We ran ωB97X-D3(BJ) on the gas-phase reaction of Ir(CH<sub>2</sub>CHCH<sub>2</sub>)(CO)<sub>3</sub> with HI giving the oxidative-addition product IrH(CH<sub>2</sub>CHCH<sub>2</sub>)I(CO)<sub>3</sub> and found that its first reactant's Hirshfeld charge on iridium is 0.07 e, its reacting I-H bond distance in reactant 2 is 1.61 Å, its Mayer bond order of the second reactant's reacting iodine–hydrogen bond is 0.99 and its Hirshfeld charge at the I center of the second reactant is -0.06 e.